Calculated properties

crystal & system & functional & remark & result \\
\hline
post-reaction complex for the gas-phase ligand metathesis HfF4 + Al(CH3)2Cl → HfClF3 + Al(CH3)2F & in the singlet electronic state & ωB97M-V//ωB97X-D3(BJ) & not checked against measurements & H_rel (298 K, separated reactants as zero) -147.7 kJ/mol \\
low-density a-InGaZnO4 (ρ = 5.24 g/cm³) & O atom (neighbours Ga at 1.83 Å (which has 4 O), Zn at 2.03 Å (4 O), Zn at 2.03 Å (4 O), Zn at 2.22 Å (3 O); 2.85 Å from the defect) at interstitial H (charge -1; as H on metal; nearest metals Zn at 1.6 Å, Zn at 2.6 Å, Ga at 2.7 Å, Zn at 3.1 Å and In at 3.1 Å) & LAK ΔSCF on r2SCAN geometries & not checked against measurements; a learned potential made the glass; usually not the lowest form at this charge; without the cell's charged background, about 0.2 eV higher per unit of positive charge & ΔBE(O 1s) relative to the O mean in the defect-free film 0.18 eV \\
CH3C/Al3Ti(110) adlayer system with Al termination & simulation cell of 1.4 nm² in the surface plane & optB88-vdW//rev-vdW-DF2 & not checked against measurements; the surface itself rearranges & integral formation energy per adsorbate at 5.7 nm⁻², CH4(g)/H2(g) references 2.01 eV; integral formation energy per adsorbate at 7.1 nm⁻², CH4(g)/H2(g) references 2.09 eV \\
m-hafnia & nitrogen substitutional on oxygen, O sublattice position coordinated by 3 Hf atoms, mean separation 2.08 Å, total spin magnetization 1 μB (charge state +2), 0 μB (charge state +1), metastable state of the +1 defect & HSE06 hybrid DFT & it has rearranged away from the named sites; one charge is never the lowest (negative U) & E(+2/+1) - E_VBM 2.07 eV; E_CBM - E(+2/+1) 3.65 eV \\